According to PBEsol ΔSCF on r2SCAN+rVV10 geometries, a Cl atom (in Cl4Ta; bonded to Ta, and to 2 Co of the surface; one of 2 alike) of the adsorbed product of the step TaCl5 → TaCl4* + Cl* on adsorbate-free Co (0001) facet (surface coverage 1.19 nm⁻²) (remark: its lab check passed, but had no case like this; the product may have lower forms) has a core-level Cl 2p3/2 binding energy (from the Fermi level, calibrated to one measured line) of 199.01 eV.
At the r²SCAN level, Cu diffusion via vacancies in IrSi (No. 62) (substitutional on the Ir site, paired with an Ir vacancy, b < a < c setting) shows a Bader charge of Cu (at the transition state) of 0.08 e, a magnetic moment of Cu (at the transition state) of 0 μB, a relaxation volume (at the transition state) of -2.2 Å³, a shortest Cu-Si distance (at the transition state) of 2.40 Å and a shortest Cu-Ir distance (at the transition state) of 2.69 Å.
At the HSE level, N_O in amorphous Ga-Zn oxide (Ga:Zn = 5:1) (averaged over 7 sites with 3 Ga around the substituted O) (remark: a learned potential made the glass; not checked against measurements, and a related check on crystals missed; the sites that gave a value needn't be typical) shows a reaction energy of filling the O vacancy (negative if favourable) (from ½N2, charge +2 when empty and -1 when filled, Fermi level at the conduction band minimum) of -2.17 eV.
At the PBE0-D3(BJ)//ωB97X-D3(BJ) level, the protolytic elimination of HCl from PtCl2(CO)2 + PH3 to form Pt(PH2)Cl(CO)2 in the gas phase (remark: the same calculation in ωB97M-V missed its lab check on transition metals' reaction enthalpies) shows a reaction enthalpy at 298 K of -9.3 kJ/mol.
According to r2SCAN ΔSCF, a Hf atom (bonded to 7 O at 1.98 to 2.31 Å; bonded to the added O; 2.7 Å into the monoclinic HfO2(010) from the electrode's outer plane) at interstitial O (1.5 Å outside the electrode's outer plane) in a stack of m-HfO<sub>2</sub>(010) between two Mo(110) contacts (5.6 extra O/nm²) (remark: atoms' shifts narrowly missed their lab check; one small model of the interface; without the defect, a final state screened by an electron from the metal, up to 1 eV under the poorly screened one; the frozen core made Hf's shifts 21% too large in test molecules) has a core-level Hf 4f binding-energy shift (relative to the same atom without the defect) of 0.01 eV.
At the r2SCAN+rVV10 on rescaled r2SCAN geometries level, a Cl interstitial defect in ZrB<sub>2</sub> (No. 191) (in equilibrium with Cl<sub>2</sub> at 1 bar, compound phases excluded) (remark: not checked against measurements) shows a log10 of the solubility in Cl atoms per host atom (100 °C) of -152.9, a log10 of the solubility in Cl atoms per host atom (400 °C) of -87.0 and a log10 of the solubility in Cl atoms per host atom (800 °C) of -56.4.
According to rev-vdW-DF2, the reaction CH3CCH* → CH3CC* + H* on W(110) (remark: this method missed its lab check) has an activation barrier from the adsorbed reactant of 1.12 eV and an energy of the transition state relative to the gas-phase reactant of -3.29 eV.
At the r²SCAN level, Sn on Ge's site next to interstitial F in zinc-blende SiGe (F-43m) (an ordered alloy, charge -1, C3v symmetry, local vibrational mode: the 2nd highest of 3, in a phonon gap) (remark: may depend on the cell's size and k-points) shows a share of the mode's kinetic energy (on the defect's F) of 0.41, a share of the mode's kinetic energy (on a Si 1.80 Å from the defect's F) of 0.39, a share of the mode's kinetic energy (on a nearby Sn) of 0.08 and an angle of the motion from a ⟨111⟩ direction (for the defect's F) of 3 degrees.
At the transition-state theory on RPBE with rev-vdW-DF2's prefactor level, an adsorbed B monomer on the clean (001) surface of beta-Mo<sub>2</sub>N (remark: the same calculation in r2SCAN+rVV10 missed its lab check on barriers) shows a rate per path of hopping in the easiest direction (25 °C) of 2.9e-29 s⁻¹, a rate per path of hopping in the easiest direction (100 °C) of 6.9e-21 s⁻¹, a rate per path of hopping in the easiest direction (250 °C) of 2.4e-11 s⁻¹ and a rate per path of hopping in the easiest direction (400 °C) of 4.9e-06 s⁻¹.
At the rev-vdW-DF2 level, an ordered monolayer of the silanetriol C7H10O3Si (O-H* + R-Si(OH)3 → O-Si(OH)2R* + H2O, R = benzyl) on 4H-SiC(0001), with one OH on each top Si atom (areal density 4.88 nm⁻², 2-molecule supercell) (remark: on the hexagonally stacked one of this polytype's two terraces; the silanes aren't cross-linked) shows a mean number of bonds to the surface of 1 per molecule and a mean bond length from the molecule's Si to the surface's O of 1.67 Å.
According to HSE06 (partly with r2SCAN force constants) + T-matrix and Boltzmann transport, B on O's site in bixbyite In2O3 (Ia-3) (charge +5, B relaxed off the site, like an interstitial beside a vacancy, no free-carrier scattering, 1e20 defects/cm³) (remark: the same calculation in r2SCAN missed its lab check on dopants that give free carriers; the defect's scattering is probably a little low) has a lattice thermal conductivity at 200 K of 12.0 W/(m K), a lattice thermal conductivity at 400 K of 6.71 W/(m K) and a lattice thermal conductivity at 600 K of 4.96 W/(m K).
According to r2SCAN on HSE06 geometries, In on Si's site next to S on Si's site in diamond cubic Si (Fd-3m) (charge 0, spin 1/2, about C3v symmetry, nucleus: Si with 3 Si at 2.34 to 2.35 Å and 1 S at 2.39 Å, with the most spin, mean of 3 alike) (remark: probably depends on the cell's size; the isotropic part lacks core polarization) has an isotropic ²⁹Si hyperfine coupling a of -46.9 MHz and an axial ²⁹Si hyperfine coupling b (A∥ = a + 2b) of -12.4 MHz.
At the harmonic transition-state theory on RPBE//rev-vdW-DF2 level, the elementary step Rh(CH<sub>2</sub>CHCH<sub>2</sub>)<sub>3</sub>* → Rh(CH<sub>2</sub>CHCH<sub>2</sub>)<sub>2</sub>(CH<sub>2</sub>CHCH)* + H* on CO-covered Rh(211) with 7.3 preadsorbed CO per nm² (periodic surface cell of 1.78 square nanometres) (remark: an adsorbed state may be short-lived; the barrier may be too high, as the path starts above the reactants' lowest state; may be too fast, as any rise to the separated fragments isn't counted; the reactant is unbound in this method, so this means little) shows a log10 of the forward rate constant in s⁻¹ (200 °C) of 0.8, a log10 of the forward rate constant in s⁻¹ (300 °C) of 2.8 and a log10 of the forward rate constant in s⁻¹ (400 °C) of 4.3.
According to r2SCAN+rVV10, the band of the Si-N stretch of N bonded to two C, Hf and Si (mixed with the symmetric Si-C stretch of CH3 bonded to Si; one mode per cell) at the reacting site after the step O-H* + SiMe2(NMe2)2 → O-SiMe2(NMe2)* + HNMe2 on hydroxylated monoclinic HfO<sub>2</sub>(-111) slab carrying 2.3 bridging and 2.3 terminal OH groups per square nanometer (slab model with a cell area of 1.3 nm²) (remark: not checked against measurements; the product may have lower forms) has an infrared intensity (per cell, field normal to the surface) of 12 km/mol.
According to rev-vdW-DF2//r2SCAN+rVV10, the etch step (*N)2(*NH)SiCl + H2O(g) → (*N)(*NH)SiCl(OH) + *NH (H2O breaking the Si-N back bond (to *N)) on β-Si3N4(0001) with 6.0 Cl and 6.0 NH per nm² (1.50 nm² cell) (remark: not checked against measurements) has an adsorption energy before reaction (negative if bound) of -0.15 eV, a reaction energy (from the separated reactants to the product) of 0.51 eV and a reaction energy (from the separated reactants to the product, at the best site found) of 0.39 eV.
According to DD-PBE0 on HSE06 geometries, O on As's site next to Se on As's site in zinc-blende GaAs (F-43m) (charge +1, spin 1/2, about Cs symmetry, nucleus: As with 4 Ga at 2.45 to 2.46 Å, 6.22 Å from the atom with the most spin, mean of 2 alike) (remark: this charge is never the stable one; the isotropic part lacks core polarization) has an isotropic ⁷⁵As hyperfine coupling a of 44.0 MHz and an axial ⁷⁵As hyperfine coupling b (A∥ = a + 2b) of 6.37 MHz.